Simulation summary

r2SCAN meta-GGA run on Tm(HCO2)3 (R3m) finished: largest shear thickness coupling k2 = 3.1 %, largest clamped film e31f = 0.40 C/m², largest harvesting figure = 2.4 GPa